RPBE//r2SCAN+rVV10 gives the reaction SiMe3(NMe2) → SiMe3* + NMe2* (dissociative adsorption) on bare α-quartz SiO2(0001), closed by siloxane bridges (1.44 nm² cell) (remark: not checked against measurements; may be largely strain) an E_rxn (product vs. separated reactants) of 4.34 eV.
r2SCAN+rVV10 predicts that the reaction SiH2* → Si* + H2(g) (elimination from an adsorbed fragment; the group's H leaves with one of its own H atoms) bridging neighbouring atoms of two dimers in one row (Si and Si) on H-terminated Si(001)-(2×1) except at the reaction site (2.36 nm² supercell) (remark: not checked against measurements) has a forward reaction barrier, E_a,fwd of 1.96 eV and a backward barrier from the adsorbed products of 0.67 eV.
r2SCAN ΔSCF on r2SCAN+rVV10 geometries predicts that a surface Ta atom (bonded to 5 N, and to N and Si of the adsorbate; 0.4 Å below the adsorbate-free surface's top heavy atom) beside reacted SiH3(NiPr2) (split into C6H16NSi (on N and Ta) and H (on Ta)) on clean cubic TaN(100) in a distorted geometry (at a coverage of 0.65/nm²) (remark: its lab check passed, but had no case like this; the thin slab distorts; the surface is metastable, as it has a lower form; the slab is probably too thin, so it may be 0.4 eV off; other products may be lower) has a ΔBE(Ta 4f7/2) vs. the substrate peak of -0.02 eV, an initial-state Ta 4f7/2 chemical shift referenced to the substrate signal of -0.07 eV and a Ta 4f7/2 XPS shift due to final-state effects, measured from the substrate's own peak of 0.05 eV.
PBE0-D3(BJ)//ωB97X-D3(BJ) gives electron-impact ion-pair formation from gas-phase TeO(OH)2 yielding TeO(OH)⁺ and OH⁻ (remark: not checked against measurements) a 0 K thermochemical threshold energy of 10.30 eV.